Simulation summary

When a surface O atom (bonded to 2 Al, and to C of the adsorbate; 1.3 Å below the adsorbate-free surface's top heavy atom) beside intact adsorbed acetic acid on Al2O3(1-102) (α phase, hydroxylated, terminal OH: 4.1 nm⁻², bridging OH: 4.1 nm⁻²) (coverage 0.82 per nm²) is calculated with PBEsol ΔSCF on r²SCAN+rVV10 geometries (remark: a bond of the surface opens), the O 1s BE (vs. E_vac of the adsorbate-free surface, one-point calibration to experiment) is 536.77 eV and the O 1s chemical shift referenced to the substrate's own O 1s line is 0.90 eV. When an O atom (bonded to 4 Hf at 2.12 to 2.21 Å; 2.6 Å from the defect's centre; 4.2 Å into the monoclinic HfO2(010) from the electrode's outer plane) at N on O's site (4.5 Å into the monoclinic HfO2(010) from the electrode's outer plane) in a stack of Mo(110)/m-HfO2(010)/Mo(110) MIM structure with 5.6 added oxygen atoms per nm² is calculated with r²SCAN ΔSCF (remark: atoms' shifts narrowly missed their lab check; one small model of the interface; the oxide's binding energies are probably too high), the O 1s CEBE (zero at E_F, scale calibrated to one measured line) is 531.18 eV.